Calculated properties

lead titanium niobium oxide (Pb$_2$TiNbO$_6$) (No. 123)
functional: DFT-PBEsol
energy of formation: -2.24 eV/atom

K-Ba-Sc compound KBa$_6$Sc (No. 187)
functional: PET-MAD-S 1.6 (machine-learned potential)
elastic constant C11: -23.50 GPa
elastic constant C12: 42.98 GPa
elastic constant C13: 2.77 GPa
elastic constant C33: 20.26 GPa
elastic constant C44: 0.90 GPa

yttrium lead tantalum oxide (YPb$_2$TaO$_6$) (No. 38), under uniaxial strain of +3% in the [010] direction
functional: PET-OMAD-S (machine-learned potential)
remark: without LO-TO splitting
top optical phonon: 775 cm-1

BGaSbTi$_6$ (No. 174)
functional: WC
density of states within about 0.2 eV of the Fermi level: 0.683 states/eV per atom

scandium indium oxide (ScInO$_3$) (No. 221)
functional: SevenNet-0 (machine-learned potential)
remark: without LO-TO splitting
top optical phonon: 588 cm-1

ClO$_4$Rb (No. 216)
functional: DFT-PBE
lattice constant a: 7.830 Å
density: 2.559 g/cm³
mean distance to the nearest neighbour: 1.775 Å
shortest distance from Cl to its first shell of neighbours: 1.471 Å
longest distance from Cl to its first shell of neighbours: 1.471 Å
experimental value: a = 7.7 Å (cubic H0_5, high-temperature phase, stable above 279 C); ClO4Rb (Pnma): density = 3.01 g/cm³

thallium gallium titanium sulfide (TlGaTi$_2$S$_6$) (No. 25)
functional: HSE03
calculated band gap: 0.78 eV

indium gallium aluminum nitride (In$_2$GaAlN$_4$) (No. 7), under biaxial strain of -1.6% in the (001) plane
functional: GFN1-xTB (tight binding)
volume: 14.4 Å³/atom